First-principles data

SiO2 on the polar faces of 4H-SiC (model 4), C atom (bonded to 3 Si at 1.83 to 1.84 Å; 0.0 Å from the defect's centre; 1.0 Å into the 4H-SiC from the interface at the C face (000-1) of 4H-SiC) at a C dangling bond (backed by three Si) (charge 0; spin moment 1 μB; 1.0 Å into the 4H-SiC from the interface at the C face (000-1) of 4H-SiC) in a stack by DFT-HSE06 (remark: one small model of the interface) => ground-state C partial charge from intrinsic atomic orbitals -0.84 e